Computed values

Within DFT (LDA), the scandium tantalum oxide ScTaO<sub>4</sub> (space group Pnc2) is found to have a hole conductivity effective mass (directional harmonic mean) of 2.442 m_e.

Within DFT-r2SCAN, the gallium aluminum phosphide GaAl<sub>6</sub>P<sub>7</sub> (space group Cm) is found to have a hole conductivity effective mass (directional harmonic mean) of 0.344 m_e.

o-HfO<sub>2</sub> (space group Pca2<sub>1</sub>) (+1% uniaxial strain along [100]) was studied in DFT-PBEsol, where its hole conductivity effective mass (directional harmonic mean) equals 1.957 m_e, its energy difference ΔE with respect to the unstrained lattice equals 1.109 meV/atom and its uniaxial stress σ (positive in tension) equals 3.183 GPa.

Within DFT-PBE, the barium zirconium hafnium oxide Ba<sub>2</sub>ZrHfO<sub>6</sub> (space group P4/mmm) (on the lattice of Ba2ZrTiO6) (remark: doubtful) is found to have a hole conductivity effective mass (directional harmonic mean) of 1.098 m_e.

Ge<sub>8</sub>SSe<sub>7</sub> (space group Pm) (-1.5% biaxial strain in the (001) plane) was studied in rev-vdW-DF2, where its hole conductivity effective mass (directional harmonic mean) equals 0.395 m_e, its energy difference ΔE with respect to the unstrained lattice equals 3.592 meV/atom and its avg. in-plane stress (+ = tension) equals -1.631 GPa.

Within DFT-PBEsol, zircon-type LuVO4 (space group I41/amd) (+4.5% uniaxial strain along [001]) is found to have a hole conductivity effective mass (directional harmonic mean) of 4.086 m_e.

Within DFT-PBE, SbFeO<sub>3</sub> (space group P4mm) (remark: not the ground state; doubtful) is found to have a hole conductivity effective mass (directional harmonic mean) of 4.450 m_e.

AgY<sub>3</sub>S<sub>3</sub>TeSe (space group P-6) was studied in DFT-PBEsol, where its hole conductivity effective mass (directional harmonic mean) equals 0.779 m_e.

the lithium calcium tantalum oxide Li<sub>2</sub>CaTa<sub>2</sub>O<sub>7</sub> (space group I4/mmm) was studied in DFT-PBE, where its hole conductivity effective mass (directional harmonic mean) equals 1.597 m_e.

the gallium aluminum arsenide GaAlAs<sub>2</sub> (space group P3m1) (on the lattice of GaAlP2) was studied in r2SCAN+D3(BJ), where its hole conductivity effective mass (directional harmonic mean) equals 0.260 m_e.

Within DFT-PBE, Cs2Li2SiO4 (space group P-1) (-3.6% biaxial strain in the (100) plane, other dimensions held) (remark: doubtful) is found to have a hole conductivity effective mass (directional harmonic mean) of 3.572 m_e and an energy difference ΔE with respect to the unstrained lattice of 14.56 meV/atom.

the zinc cadmium selenide ZnCd<sub>3</sub>Se<sub>4</sub> (space group P-43m) was studied in DFT-PBEsol, where its hole conductivity effective mass (directional harmonic mean) equals 0.159 m_e, its shear modulus (VRH average) equals 17.95 GPa, its isotropic Young's modulus in the Voigt–Reuss–Hill (VRH) scheme equals 48.56 GPa, its elastic stiffness constant C<sub>11</sub> equals 69.14 GPa and its elastic stiffness constant C<sub>12</sub> equals 47.93 GPa.

Within DFT-PBE, the rubidium scandium titanium oxide RbScTiO<sub>4</sub> (space group I4mm) is found to have a hole conductivity effective mass (directional harmonic mean) of 3.839 m_e.

Mg<sub>2</sub>Zn<sub>3</sub>S<sub>4</sub>Se (space group R3m) (+3% biaxial strain in the (0001) plane) was studied in DFT-PBEsol, where its hole conductivity effective mass (directional harmonic mean) equals 0.422 m_e, its energy difference ΔE with respect to the unstrained lattice equals 13.25 meV/atom and its avg. in-plane stress (+ = tension) equals 3.308 GPa.

Within DFT-PBE, the barium zinc sulfide Ba<sub>2</sub>ZnS<sub>3</sub> (space group Pnma) is found to have a hole conductivity effective mass (directional harmonic mean) of 0.684 m_e.

A sheet of HfZrSeS3O2 (+2% biaxial strain in its plane) was studied in DFT-PBE, where its hole conductivity effective mass (directional harmonic mean) equals 0.470 m_e, its energy difference ΔE with respect to the unstrained lattice equals 6.495 meV/atom and its average in-plane stress (tensile positive) equals 2.346 N/m.

Sn<sub>9</sub>Si<sub>3</sub>O<sub>16</sub> (space group C222) (+3% biaxial strain in the (001) plane, other dimensions held) was studied in DFT-PBEsol (remark: doubtful), where its hole conductivity effective mass (directional harmonic mean) equals 2.228 m_e.

CsAuSe (space group Cmcm) (+1.5% biaxial strain in the (001) plane) was studied in DFT-r2SCAN, where its hole conductivity effective mass (directional harmonic mean) equals 0.879 m_e, its energy difference ΔE with respect to the unstrained lattice equals 1.250 meV/atom and its avg. in-plane stress (+ = tension) equals 0.383 GPa.

the indium gallium aluminum oxide In<sub>2</sub>GaAlO<sub>6</sub> (space group Cm) was studied in DFT (LDA), where its hole conductivity effective mass (directional harmonic mean) equals 2.638 m_e.

SnGeSi<sub>2</sub>O<sub>8</sub> (space group Immm) (at 12 GPa) was studied in PBEsol+D3, where its hole conductivity effective mass (directional harmonic mean) equals 1.268 m_e.

the strontium beryllium oxide SrBeO<sub>2</sub> (space group Cmcm) was studied in DFT-PBE (remark: doubtful), where its hole conductivity effective mass (directional harmonic mean) equals 1.375 m_e.

Within GFN1-xTB (tight binding), the hafnium titanium oxide HfTi<sub>3</sub>O<sub>8</sub> (space group Cm) (-3.6% biaxial strain in the (001) plane, other dimensions held) (remark: doubtful) is found to have a hole conductivity effective mass (directional harmonic mean) of 3.377 m_e.

the strontium hafnium tin oxide Sr<sub>2</sub>HfSnO<sub>6</sub> (space group P4/mmm) (at 4 GPa) was studied in DFT-r2SCAN (remark: doubtful), where its hole conductivity effective mass (directional harmonic mean) equals 1.323 m_e.

Within DFT-PBE, the yttrium indium vanadium oxide Y<sub>2</sub>InVO<sub>7</sub> (space group Cm) (remark: doubtful) is found to have a hole conductivity effective mass (directional harmonic mean) of 4.359 m_e.